{"compound": "Ti(CH3NCH2)(N(CH3)2)2Cp adsorbed on Si-terminated C54-TiSi2(111)", "method": "rev-vdW-DF2", "shortest bond from adsorbate C to surface Si [Å]": 1.99, "shortest bond from adsorbate N to surface Si [Å]": 1.97, "longest Ti-N bond length within the adsorbate [Å]": 2.25, "longest C-N bond length within the adsorbate [Å]": 1.49, "longest Ti-C bond length within the adsorbate [Å]": 2.40, "longest C-C bond length within the adsorbate [Å]": 1.42}